DFT results

The P–vacancy complex in Cu (No. 225) (vacancies in thermal equilibrium, PH3 and H2 partial pressures of 1 bar each, neglecting compound formation) was studied in RPBE on rescaled r2SCAN geometries (remark: not checked against measurements; beyond the dilute limit, so only a formal value), where its log10 of the solubility in P atoms per host atom (400 °C) equals -1.0 and its log10 of the solubility in P atoms per host atom (800 °C) equals 0.1.